Calculated properties

We ran r2SCAN meta-GGA on an O atom (bonded to 2 In and 2 Ga; 3.12 Å from the defect) at an O vacancy holding one H (charge +1; as H on metal; the missing O was bonded to 2 In and 1 Ga; nearest metals Ga at 1.9 Å, In at 2.0 Å, In at 2.1 Å, Ga at 3.4 Å and In at 3.6 Å) in amorphous In-Ga-O with In:Ga = 2:1 (remark: such values missed their lab check; a learned potential made the glass) and found that its ¹⁷O quadrupolar coupling constant C_Q is 3.05 MHz and its EFG asymmetry parameter η is 0.89.

We ran DLPNO-CCSD(T)/CBS//B3LYP-D4 plus ωB97M-V/SMD solvation on the reaction HCl + Sn(OH)$_{3}$(OSi(OH)$_{3}$) → Si(OH)$_{4}$ + SnCl(OH)$_{3}$ in aqueous solution (undissociated molecules at 1 mol/L in pure water, no explicit solvent) (remark: checked against only a few measurements) and found that its ΔG$_{rxn}$ at 25 °C is -58.1 kJ/mol.

When F on O's site next to interstitial H in monoclinic ZrO2 (P21/c) (charge +1, spin 1/2, on the O site with 3 Zr at a mean 2.09 Å, about C1 symmetry, nucleus: Zr with 7 O at 2.08 to 2.25 Å, 3.25 Å from the atom with the most spin) is calculated with HSE06 hybrid DFT (remark: hardly checked against measurements for such a metal; this charge is never the stable one; much of the isotropic part may be the PAW potential's error; the isotropic part is numerically unsure by about 3 MHz; the orbital term is left out, and may be large; the isotropic part lacks core polarization), the ⁹¹Zr isotropic hyperfine coupling constant is 23.9 MHz.

We ran transition-state theory on RPBE//r2SCAN+rVV10 on the etch step (*O)2SiF2 + HCl(g) → (*O)SiClF2 + *OH (HCl breaking the Si-O back bond; once the site has reacted with 1 HF) on amorphous SiO$_{2}$ (4.1 OH/nm²) (at a site where one Si atom starts bonded to F at 1.57, F at 1.57, O at 1.61, O at 1.61 Å, 1.45 nm² cell) (remark: r2SCAN+rVV10 missed its lab check on barriers; one patch of a glass that a learned potential made; one site of one small amorphous model; the surface is metastable, as it has a lower form) and found that its log10 of the reaction rate per free site (s⁻¹) from the gas at 1 Torr and 25 °C is -24.0, its log10 of the reaction rate per free site (s⁻¹) from the gas at 1 Torr and 250 °C is -13.0 and its log10 of the reaction rate per free site (s⁻¹) from the gas at 1 Torr and 600 °C is -7.1.

We ran r2SCAN+rVV10//rev-vdW-DF2 on SiBrI$_{3}$ on Si-terminated hexagonal MoSi$_{2}$(10-11) (remark: the same calculation in rev-vdW-DF2 missed its lab check) and found that its binding energy to the surface (negative if bound) is -0.73 eV and its E$_{form}$ using HBr, SiH$_{4}$, HI and H$_{2}$ gases as references is -3.57 eV.

We ran LAK on r2SCAN geometries on niobium-doped P6₃mc ZnO with 2.08% substitution on the zinc sublattice (8.8×10²⁰ dopant atoms/cm³) (periodic array of neutral dopants, at the undoped r2SCAN lattice, site symmetry m, no spin-orbit coupling) (remark: not checked against measurements; another form is close in energy, and other methods may prefer it) and found that its Nb share of the CB edge is 0.9 % and its spin splitting at the bottom of the conduction band (E$_{minority}$ − E$_{majority}$) is 0.015 eV.

We ran transition-state theory on ωB97M-V//r2SCAN+rVV10 on the reaction [C4H9S]* + MoO2Cl2 → Cl* + [C4H9S]MoO2Cl at a full inhibitor layer of butanethiol (bound by BuSH + OH* → C4H9S* + H2O; 4.1 per nm²), less one molecule per cell, on amorphous WO3 with 4.1 OH per nm² (a model of tungsten's native oxide) (1.46 nm² cell, gas at 10 Pa) (remark: not checked against measurements; from a constrained structure, not a true saddle; one patch of a glass that a learned potential made; with estimated vibrations) and found that its Arrhenius activation energy referenced to the adsorbed state at 400 °C is 0.94 eV, its log10 of the forward rate constant from the adsorbed state (s⁻¹) at 400 °C is 6.2 and its log10 of the reactive sticking coefficient at 400 °C is -5.5.

When inward migration of N at the IrSi(011) surface with Si termination (axes b < a < c, 1.3 N atoms/nm², from its most stable site on the surface to that up to 2.15 Å deep) is calculated with BEEF-vdW + harmonic transition-state theory on rescaled rev-vdW-DF2 geometries and vibrations (remark: not checked against measurements; a whole plane shifted sideways, so it may depend on the slab's size), the log₁₀[k(200 °C)/s⁻¹] is -8.4, the log₁₀[k(300 °C)/s⁻¹] is -4.6 and the log₁₀[k(400 °C)/s⁻¹] is -2.0.

We ran r2SCAN+rVV10 on the reaction Si-C + HF → Si-F + H-C of one molecule with one Si-C bond in hydrogenated amorphous silicon carbonitride (SiCN:H) with 39% H (modelled as Si36N22C28H54) (at one 1.87 Å bond picked for a low transition state, with the attacked Si bonded to 4 C, and the leaving C to 1 H and 3 Si at angles of 85°, 104° and 123° to the bond, in the product) (remark: the glass is a bond-switching model) and found that its leaving-group distance d(Si–C_lg) at the attacked Si is 2.99 Å, its distance between the attacked Si and the F of the molecule is 1.63 Å, its F(molecule)–H(transferred) distance is 2.13 Å and its distance of the transferred hydrogen atom from the leaving carbon atom is 1.09 Å.

When an O atom (bonded to 4 In at 2.15 to 2.31 Å) in In-Ga-Zn oxide (amorphous, 3:1:1 metal atomic ratio) (defect-free, quenched sample 2) is calculated with HSE06 on r2SCAN geometries (remark: such values missed their lab check; a learned potential made the glass; the sign means little, as η is near 1), the ¹⁷O quadrupolar coupling constant C_Q is 2.18 MHz.

When CH$_{3}$CHCH* → CH$_{3}$CHC* + H* on Co(0001) is calculated with harmonic transition-state theory on RPBE//rev-vdW-DF2, the log10(k$_{1}$/s⁻¹), forward step, T = 200 °C is 10.6, the log10(k$_{1}$/s⁻¹), forward step, T = 300 °C is 11.1, the log10(k$_{1}$/s⁻¹), forward step, T = 400 °C is 11.4 and the common logarithm of the rate constant of the back reaction in s⁻¹ per site, at 300 °C and unit coverages is 8.2.

We ran PBE0-D3(BJ)//ωB97X-D3(BJ) (ωB97X-V for some structures) on the gas-phase oxidative addition MoCp(CO)(NO) + CH3CH2I → Mo(C2H5)CpI(CO)(NO) (remark: the same calculation in ωB97M-V missed its lab check on activation energies; backside and radical paths weren't searched) and found that its enthalpy barrier at 298 K with respect to the free reactants on the singlet potential energy surface is -6.5 kJ/mol.

We ran r2SCAN ΔSCF on r2SCAN+rVV10 geometries on a Ga atom (bonded to 3 I) of gaseous gallium triiodide (GaI3) (isolated molecule) (remark: its lab check passed, but lacked some of these elements) and found that its Ga 2p3/2 core-level shift with respect to Ga bound to 3 C in gaseous Ga(CH3)3 is 2.01 eV, its initial-state part of the Ga 2p3/2 shift (relative to Ga bonded to 3 C in gaseous GaMe3) is 2.67 eV and its final-state (screening) part of the Ga 2p3/2 shift (relative to Ga bonded to 3 C in gaseous GaMe3) is -0.66 eV.

We ran r2SCAN+rVV10 on the reaction N-H* + Ru(acac)3 → N-Ru(acac)2* + Hacac (Ru(acac)3 = tris(acetylacetonato)ruthenium) on AlN(0001) slab in which three of every four top aluminum atoms carry NH$_{2}$ and the fourth carries NH$_{3}$ (1.00 nm² cell) (remark: crowded by its periodic images; the polar slab has an unscreened field) and found that its transition-state Bader charge of the reacting Ru atom is 1.58 e.

We ran harmonic transition-state theory on rev-vdW-DF2 on the surface step CH$_{3}$N(CH)CH$_{2}$* + O* → CH$_{3}$N(C)CH$_{2}$* + OH* on the (110) face of molybdenum (remark: this method missed its lab check on barriers) and found that its log10 of the forward rate coefficient in s⁻¹ per surface site at 200 °C, for unit coverages of the reactants is 1.5, its log10 of the forward rate coefficient in s⁻¹ per surface site at 300 °C, for unit coverages of the reactants is 3.5, its log10 of the forward rate coefficient in s⁻¹ per surface site at 400 °C, for unit coverages of the reactants is 4.9 and its common logarithm of the rate constant of the back reaction in s⁻¹ per site, at 300 °C and unit coverages is 10.3.

When the gas-phase dissociative ionization e⁻ + AsH2Me → AsHMe + H⁺ + 2 e⁻ is calculated with CCSD(T)//ωB97X-D3(BJ) (remark: not checked against measurements), the 0 K thermochemical limit for the reaction is 16.69 eV.